DFT results

| Crystal | Case | Theory | Remark | Maximum interlayer shear stress for sliding out of AbC AbC stacking [MPa] |
|---|---|---|---|---|
| parallel MgBr$_2$ (top)/ZrSe$_2$ (bottom) bilayer along the AbC AbC → AbC BcA sliding path | anion positions in capital letters, lowest plane first, strained to remove the lattice mismatch | LDA | not checked against measurements | 353 |